DFT results

Task: estimate the rVV10 result for the Cl_Se defect (site 3 of 4) in TaMo₃Se₈ (space group #25) (1 in 16).
Answer: substitution energy 0.05 eV

Task: estimate the PBEsol result for the Cd_Sn defect in ilmenite-type zinc tin trioxide (space group #148) (1 in 8).
Answer: substitution energy 4.85 eV